First-principles data

With r2SCAN meta-GGA, we obtain for LaAuS2 (C2/m) a mean electron mass of 0.45 electron masses.

With r2SCAN meta-GGA, we obtain for K<sub>4</sub>H<sub>4</sub>SeS<sub>3</sub> (#1) a mean electron mass of 0.50 electron masses.

With DFT-LDA, we obtain for ordered AlP<sub>0.75</sub>As<sub>0.25</sub> (#156) a mean electron mass of 0.33 electron masses.

With sX-LDA, we obtain for CsBiSTe (R3m) a mean electron mass of 0.18 electron masses.

With DFT-LDA, we obtain for SrGeN<sub>2</sub> (#14) a mean electron mass of 0.30 electron masses.

Calculations on a sheet of InGaS2 (P63mc) (3 layers) with PBEsol+D3(BJ) yield a mean electron mass of 0.21 electron masses.

Calculations on AgScBaS<sub>2</sub>Se (#63) with vdW-DF-C09 yield a mean electron mass of 0.87 electron masses.

With DFT (PBEsol), we obtain for Ga<sub>2</sub>In<sub>2</sub>B<sub>4</sub>AsP<sub>7</sub> (#1) (remark: doubtful: the gap is so narrow that the bands may be inverted) a mean electron mass of 0.38 electron masses.